Computed values

## LaY2PS2 [P1]
PET-MAD-S 1.6 (machine-learned potential) results
polycrystalline transverse sound velocity: 3.072 km s⁻¹
elastic Debye temperature θ_D: 355.6 K